First-principles data

TiReSe₄ (titanium rhenium selenide) (#187) | r²SCAN (remark: doubtful: it includes the strain energy of another functional's geometry) | E_f -0.66 eV atom⁻¹
B2 C1 Li2 Y1 (#139) | PBEsol | E_f -0.18 eV atom⁻¹